crystal & case & method & remark & ¹⁷O NMR quadrupolar coupling parameter C_Q [MHz] \\
\hline
amorphous oxide of In and Ga in the atomic ratio 1:1 & O atom (bonded to 2 In and 1 Ga; 2.77 Å from the defect) at an O vacancy holding two H (charge 0; as two H on metals; the missing O was bonded to 2 In and 2 Ga; nearest metals Ga at 2.2 Å, Ga at 2.2 Å, In at 2.3 Å, In at 2.8 Å and In at 3.4 Å) & LAK on r2SCAN geometries & such values missed their lab check; a learned potential made the glass; the sign means little, as η is near 1 & -4.17 \\